DFT results

At the r²SCAN level, the (10-10) hexagonal ZrZn3 surface [P6_3/mmc] shows a γ_surf of 1.31 J m⁻². At the r²SCAN level, monoclinic FeNiB [C2] shows a calculated energy gap of 0.00 eV. According to r²SCAN, tetragonal niobium monoboride [I4_1/amd] has a D_calc of 7.54 g/cm3, an E_hull (compound itself excluded from the hull) of 22 meV/atom, a crystal binding energy relative to isolated atoms of 7.14 eV per atom and a D(EF) of 0.27 per eV per atom. When NbB (Cmcm) is measured, the density is 7.5 g/cm³ (theoretical (X-ray) density). At the r²SCAN level, tetragonal Ca2NdAg2 [P4/mbm] shows an enthalpy of formation of -0.23 eV per atom. According to r²SCAN, the (101) surface of HfSnO4 [Pmma] has a γ_surf of 1.42 J m⁻². At the rev-vdW-DF2 level, triclinic (C2F4)5(C2IF3) [P1] shows an enthalpy of formation of -1.11 eV per atom. According to r²SCAN, Li5AuO4 [C2/m] has an EST(h⁺) of 0.38 eV and a self-trapped hole level depth of 0.98 eV. According to r²SCAN, hexagonal MgFe6Ge6 [P6/mmm] has a magnetization M of 0.00 Bohr magnetons per atom.